Pca2₁ Hf0.5Zr0.5O2 with an uncompensated oxygen-vacancy concentration of 3.12% of the O sublattice, (001) layer biaxially strained by -2%, one Hf16Zr16O62 quasirandom cell, no configurational averaging / r2SCAN+rVV10 / volume per cation site: 32.49 Å³ / mean polar displacement of the anions from their fluorite sites: 0.316 Å / mean in-plane stress (positive if tensile): -9.9 GPa
antipolar Pbca-ZrO2 with 6.25% of the host cations replaced by gallium and 1.56% of the oxygen sites left vacant to compensate, epitaxial constraint: polar phase (111), biaxial strain 0%, orientation of lowest energy for this phase, 1 SQS, Zr30Ga2O63 / r2SCAN+rVV10 / volume per cation site: 33.46 Å³ / mean in-plane stress (positive if tensile): 0.2 GPa
tetragonal P42/nmc ZrO2 with Tb substituting 18.8% of the cation sites and charge-compensating vacancies on 4.69% of the O sites, cell and ions relaxed to zero stress, single Zr26Tb6O61 SQS cell / r2SCAN+rVV10 (remark: nearer to cubic than to tetragonal) / volume per cation site: 34.22 Å³
polar orthorhombic HfO2 (space group 29) with cation-site Be at 3.12% and compensating O vacancies on 1.56% of the O sublattice, (001) layer, +2% biaxial strain, one quasi-random Hf31BeO63 structure, lowest polarization-inversion path found with no constraint on the path, 32 formula units / r2SCAN+rVV10 / volume per cation site (at the transition state): 34.35 Å³ / theoretical band gap (at the transition state): 4.41 eV
antipolar o-ZrO2 (Pbca) with 6.25% of cation sites occupied by Mg and 6.25% by Mo, cell and ions relaxed to zero stress, single Zr28Mg2Mo2O64 SQS cell / r2SCAN+rVV10 / volume per cation site: 33.24 Å³
polar orthorhombic HfO2 (space group 29) with cation-site Gd at 6.25% and compensating O vacancies on 1.56% of the O sublattice, epitaxial constraint: polar phase (001), biaxial strain -2%, orientation of lowest energy for this phase, 1 SQS, Hf30Gd2O63 / r2SCAN+rVV10 / volume per cation site: 33.47 Å³ / mean in-plane stress (positive if tensile): -1.0 GPa
gallium and lutetium co-doped AlN, hexagonal BN-like polymorph with planarity enforced, 8.33% and 8.33% of cation sites respectively, cell and ions relaxed to zero stress, single Al40Ga4Lu4N48 SQS cell / r2SCAN+rVV10 / volume per cation site: 20.56 Å³ / c/a ratio: 1.268
polar orthorhombic (Pca21) ZrO2 with Al on 12.5% of the cation sites and compensating vacancies on 3.12% of the O sites, with the dopants filling adjacent cation planes in turn, normal to the polar phase's b axis, stress-free, Zr28Al4O62 cell, uniform polarization reversal with oxygen crossing the cation planes, through Pbcm / r2SCAN+rVV10 (remark: the polar phase is strongly distorted; includes an atom's hop to another site) / volume per cation site (at the transition state): 32.43 Å³ / theoretical band gap (at the transition state): 3.94 eV
rock salt AlN with C on 2.08% of the anion sites and O on 2.08% of the anion sites, stress-free, Al48CN46O cell / r2SCAN+rVV10 / volume per cation site: 16.48 Å³
tetragonal HfO2 in P42/nmc with Mg at 3.12% of the cation sites, compensating O vacancies at 1.56% and non-compensating O vacancies at 3.12% of the O sites, cell and ions relaxed to zero stress, single Hf31MgO61 SQS cell / r2SCAN+rVV10 (remark: the tetragonal cell is distorted, and is tetragonal only on average; the atoms moved further after the cell was relaxed, which leaves some stress) / volume per cation site: 32.78 Å³
GaN in the NaCl (B1) structure containing 16.7% lithium and 16.7% niobium on the metal sites, cell and ions relaxed to zero stress, single Ga32Li8Nb8N48 SQS cell / r2SCAN+rVV10 / volume per cation site: 19.43 Å³
calcium and titanium co-doped AlN, hexagonal BN-like polymorph with planarity enforced, 8.33% and 8.33% of cation sites respectively, -3% biaxial strain relative to the wurtzite phase's (0001) plane, one Al40Ca4Ti4N48 SQS cell / r2SCAN+rVV10 / volume per cation site: 19.54 Å³ / c/a ratio: 1.538 / mean in-plane stress (positive if tensile): -47.9 GPa
polar orthorhombic (Pca21) Hf0.5Zr0.5O2 with Ge on 3.12% of the cation sites and Ti on 3.12% of the cation sites, stress-free, one quasi-random Hf15Zr15GeTiO64 cell, uniform polarization reversal with the polar and spacer layers swapping roles / r2SCAN+rVV10 (remark: another path to the same state is lower) / volume per cation site (at the transition state): 35.34 Å³ / theoretical band gap (at the transition state): 3.84 eV
wurtzite ZnO with 33.3% Mn on the cation sublattice, fully relaxed, one Zn32Mn16O48 SQS, lowest unconstrained polarization switching pathway found for 48 f.u. / r2SCAN+rVV10 (remark: an electronic state is unsure) / volume per cation site (at the transition state): 23.36 Å³ / c/a ratio (at the transition state): 1.297
polar orthorhombic (Pca21) HfO2 with Ce on 12.5% of the cation sites, clamped to the polar phase's (111) plane at 0% biaxial strain, in its own lowest orientation, one quasi-random Hf28Ce4O64 cell / r2SCAN+rVV10 / volume per cation site: 34.18 Å³ / mean in-plane stress (positive if tensile): 0.4 GPa
zinc and titanium co-doped GaN, hexagonal BN-like polymorph with planarity enforced, 8.33% and 8.33% of cation sites respectively, +2% biaxial strain relative to the wurtzite phase's (0001) plane, one Ga40Zn4Ti4N48 SQS cell / r2SCAN+rVV10 / volume per cation site: 22.07 Å³ / c/a ratio: 1.472 / mean in-plane stress (positive if tensile): -8.2 GPa
polar orthorhombic (Pca21) ZrO2 with La on 6.25% of the cation sites and F on 3.12% of the anion sites, stress-free, one quasi-random Zr30La2O62F2 cell, uniform polarization reversal through the tetragonal structure / r2SCAN+rVV10 / volume per cation site (at the transition state): 34.79 Å³ / theoretical band gap (at the transition state): 4.56 eV
polar orthorhombic HfO2 (space group 29) with cation-site Gd at 12.5% and compensating O vacancies on 3.12% of the O sublattice, epitaxial constraint: polar phase (111), biaxial strain -2%, orientation of lowest energy for this phase, 1 SQS, Hf28Gd4O62 / r2SCAN+rVV10 / volume per cation site: 33.45 Å³ / mean in-plane stress (positive if tensile): -6.0 GPa
wurtzite Al0.75Sc0.25N with As on 8.33% of the anion sites, stress-free, one quasi-random Al36Sc12N44As4 cell, uniform polarization reversal through the layered hexagonal structure / r2SCAN+rVV10 / volume per cation site (at the transition state): 22.91 Å³ / c/a ratio (at the transition state): 1.289 / theoretical band gap (at the transition state): 1.35 eV
layered hexagonal phase of ZnO with a beryllium cation fraction of 25%, constrained to stay flat, +2% biaxial strain relative to the wurtzite phase's (0001) plane, one Zn36Be12O48 SQS cell / r2SCAN+rVV10 / volume per cation site: 20.58 Å³ / c/a ratio: 1.520 / mean in-plane stress (positive if tensile): -4.7 GPa
Ce-doped antipolar orthorhombic Pbca ZrO2 with 12.5% of the cation sites occupied by Ce, epitaxial constraint: polar phase (001), biaxial strain +2%, orientation of lowest energy for this phase, 1 SQS, Zr28Ce4O64 / r2SCAN+rVV10 / volume per cation site: 35.31 Å³ / mean in-plane stress (positive if tensile): 6.9 GPa
GaN in the NaCl (B1) structure containing 4.17% strontium and 4.17% silicon on the metal sites, cell and ions relaxed to zero stress, single Ga44Sr2Si2N48 SQS cell / r2SCAN+rVV10 / volume per cation site: 19.26 Å³
polar orthorhombic HfO2 (space group 29) with cation-site Y at 12.5% and compensating O vacancies on 3.12% of the O sublattice, (111) layer biaxially strained by -2%, one Hf28Y4O62 quasirandom cell, no configurational averaging / r2SCAN+rVV10 / volume per cation site: 33.24 Å³ / mean polar displacement of the anions from their fluorite sites: 0.239 Å / mean in-plane stress (positive if tensile): -6.3 GPa
GaN (wurtzite), Sr content 25% and Si content 25% of cation sites, fully relaxed, one Ga24Sr12Si12N48 SQS, lowest unconstrained polarization switching pathway found for 48 f.u. / r2SCAN+rVV10 (remark: the saddle is unconfirmed) / volume per cation site (at the transition state): 25.93 Å³ / c/a ratio (at the transition state): 1.536 / theoretical band gap (at the transition state): 1.33 eV
tetragonal P42/nmc ZrO2 with Pr substituting 18.8% of the cation sites and charge-compensating vacancies on 4.69% of the O sites, cell and ions relaxed to zero stress, single Zr26Pr6O61 SQS cell / r2SCAN+rVV10 (remark: the tetragonal cell is distorted, and is tetragonal only on average; nearer to cubic than to tetragonal) / volume per cation site: 35.08 Å³
antipolar Pbca-HfO2 with 6.25% of the host cations replaced by yttrium and 1.56% of the oxygen sites left vacant to compensate, epitaxial constraint: polar phase (001), biaxial strain 0%, orientation of lowest energy for this phase, 1 SQS, Hf30Y2O63 / r2SCAN+rVV10 / volume per cation site: 33.41 Å³ / mean in-plane stress (positive if tensile): 1.0 GPa
rock salt Zn0.67Mg0.33O with Al on 8.33% of the cation sites and compensating vacancies on 4.17% of the cation sites, stress-free, one quasi-random Zn26Mg16Al4O48 cell / r2SCAN+rVV10 / volume per cation site: 18.63 Å³
wurtzite ZnO with Li on 25% of the cation sites and In on 25% of the cation sites, stress-free, one quasi-random Zn24Li12In12O48 cell, lowest unconstrained path found for polarization reversal in 48 formula units / r2SCAN+rVV10 / volume per cation site (at the transition state): 23.93 Å³ / c/a ratio (at the transition state): 1.368 / theoretical band gap (at the transition state): 0.86 eV
AlN (wurtzite), Be content 8.33% and Ti content 8.33% of cation sites, fully relaxed, one Al40Be4Ti4N48 SQS, lowest unconstrained polarization switching pathway found for 48 f.u. / r2SCAN+rVV10 / volume per cation site (at the transition state): 21.00 Å³ / c/a ratio (at the transition state): 1.605 / theoretical band gap (at the transition state): 2.25 eV
AlN in the NaCl (B1) structure containing 4.17% beryllium and 4.17% titanium on the metal sites, cell and ions relaxed to zero stress, single Al44Be2Ti2N48 SQS cell / r2SCAN+rVV10 / volume per cation site: 16.51 Å³
Ti-alloyed polar Pca2₁ ZrO2 with Ti on 12.5% of cation sites, (001) film with εxx = εyy = 0% in the film plane, one Zr28Ti4O64 SQS supercell, homogeneous reversal, former spacer layers carrying the polarization afterwards and former polar layers acting as spacers / r2SCAN+rVV10 / volume per cation site (at the transition state): 33.44 Å³ / theoretical band gap (at the transition state): 3.52 eV
polar orthorhombic (Pca21) HfO2 with Sc on 6.25% of the cation sites and W on 3.12% of the cation sites, stress-free, one quasi-random Hf29Sc2WO64 cell, lowest unconstrained path found for polarization reversal in 32 formula units / r2SCAN+rVV10 / volume per cation site (at the transition state): 32.74 Å³ / theoretical band gap (at the transition state): 3.08 eV